Computed values

Calculations on tetragonal CrGa2S4 (space group No. 82) with DFT (r2SCAN) yield a volume of 22.0 Å³/atom.
Calculations on orthorhombic Pt3Ru3Ni (space group No. 62) with DFT (r2SCAN) yield a formation enthalpy of -0.02 eV per atom.
Calculations on rhombohedral Au4BaRb2 (space group No. 166) with DFT (r2SCAN) yield a B0 of 12 GPa.
Calculations on the (111) surface of YInS3 (space group Pnma) with DFT (r2SCAN) (remark: perhaps lowered by a distortion) yield a surface energy of 0.65 J m-2.
With RPA, on RPBE's structures, we obtain for the (0001) surface of Zr2Ni3Pd3 (space group P3m1) (sites: 2) a ΔE_ads of CO at the RPA level of -0.61 eV.
Calculations on tetragonal In2YBa3O4 (space group No. 129) with a learned potential, harmonic, on a structure that the potential relaxed and DFT didn't yield a lowest Γ-point optical phonon frequency from a machine-learned potential (negative if imaginary) of -103 cm-1, a MLIP highest zone-center phonon frequency without the non-analytical correction of 615 cm-1, a minimum phonon frequency over cell-doubling q-points with a machine-learned interatomic potential (negative values denote imaginary frequencies) of -108 cm-1, a MLIP minimum phonon frequency ω_min (negative if imaginary, otherwise 0) of -108 cm-1 and a highest phonon wavenumber calculated with a machine-learning force field of 706 cm-1.
Calculations on monoclinic UCdO4 (space group No. 14) with r²SCANh yield a calculated band gap Eg of 3.08 eV.
Calculations on Ni4OF6 (space group P4/mbm) with r²SCAN+U yield a calculated direct band gap of 4.60 eV.
With DFT (r2SCAN), we obtain for hexagonal IrKO2 (space group No. 194) a B0 of 134 GPa.
Calculations on tetragonal Zn2MgTeSe2 (space group No. 119) with r²SCAN+rVV10 yield a volume of 25.5 Å³/atom.
Calculations on trigonal WTaCsN4 (space group No. 157) with r²SCAN+rVV10 yield a magnetic moment of 0.00 Bohr magnetons per atom.
Calculations on CsLi3Ba3Pt3 (space group Cmcm) with r²SCAN+rVV10 yield a volume of 33.4 Å³/atom.
Calculations on trigonal Al5GaP6 (space group No. 157) with r²SCAN+rVV10 yield a formation enthalpy of -0.69 eV per atom.
Calculations on orthorhombic AlGa2Fe3 (space group No. 74) with DFT (r2SCAN) yield a maximum local magnetic moment of 2.54 Bohr magnetons, a volume magnetization μ0M of 0.00 T, an unsigned degree of spin polarisation at EF of 0.00 % and an E(lowest non-FM order) − E(FM) of -8 meV per magnetic atom.
Calculations on trigonal CdBaO2 (space group No. 152) with DFT (r2SCAN) yield a shear modulus G of 18 GPa and a Young's modulus of 50 GPa.
With r²SCAN+U, we obtain for triclinic Mn7BiY8O24 (space group No. 2) a maximum local magnetic moment of 3.41 Bohr magnetons, a volume magnetization μ0M of 0.69 T and an E(lowest non-FM order) − E(FM) of 6 meV per magnetic atom.
Calculations on monoclinic MnNiSi2O6 (space group No. 14) with r²SCAN+U yield a magnetic moment of 0.00 Bohr magnetons per atom.
Calculations on monoclinic Tb2KI7 (space group No. 12) with r²SCAN+rVV10 (remark: or more) yield a maximum eigenvalue of the hole effective-mass tensor of 50 m0.
Calculations on triclinic LiB26N26 (space group No. 2) with r²SCAN+D4 (remark: the magnetic order is undecided) yield a maximum local magnetic moment of 0.08 Bohr magnetons and a volume magnetization μ0M of 0.03 T.
Calculations on the (01-12) surface of SrZr2CN2 (space group P-3m1) with DFT (r2SCAN) yield a surface energy of 1.03 J m-2.
Measurements on Al4Bi2O9 (Pbam) find a density of 6.12 g/cm³. With DFT (PBEsol), we obtain for orthorhombic Al4Bi2O9 (space group No. 55) a crystallographic density Dx of 6.21 g/cm³ and an energy above the convex hull of competing phases of -7 meV per atom.
With hybrid DFT (HSE06), we obtain for monoclinic ZnCd2Se3 (space group No. 9) a volume of 26.9 Å³/atom.
With hybrid DFT (HSE06), we obtain for orthorhombic Ti2RbO4F (space group No. 33) a magnetic moment of 0.00 Bohr magnetons per atom.
Calculations on MgSO4 (space group R-3c) with DFT (r2SCAN) yield an optical dielectric constant calculated with r2SCAN of 2.38.